First-principles data

crystal, system, method, remark, "BE w.r.t. free H atom (EF at bixbyite In2O3 VB edge, positive = bound) [eV]", energy released on binding a free H atom with the Fermi level in the middle of the band gap of bixbyite In2O3 [eV], binding energy with respect to free atomic hydrogen for a Fermi level at the conduction-band edge of bixbyite-type In2O3 (positive means favourable) [eV]
"vacant O site with hydrogen introduced, located close to where amorphous Al2O3 meets the (001) face of bixbyite In2O3", "within non-crystalline Al2O3, 5.2 Å from interface no. 1", r2SCAN, one site in one model; the defect moves or rebonds away from this site; a lower structure may be missing; the passivant doesn't stay bonded at the defect; includes a wider rearrangement of the stack; not checked against measurements, 4.95, 4.12, 3.29